Calculated properties

According to r2SCAN, a Ga atom (bonded to 4 O; 2.38 Å from the defect) at interstitial H (charge +1; as a hydroxyl; nearest metals Ga at 2.4 Å, Ga at 2.5 Å, Zn at 2.7 Å, Ga at 3.0 Å and Ga at 3.1 Å) in non-crystalline InGaZnO4 (remark: not checked against measurements; a learned potential made the glass; without the cell's charged background, about 0.2 eV higher per unit of positive charge; with the core hole its sign may differ) has an initial-state contribution to the Ga 1s binding energy shift from the average over Ga atoms in the defect-free film of 0.35 eV and an initial-state Ga 1s core-level binding energy shift relative to the same atom in the defect-free structure of 0.45 eV.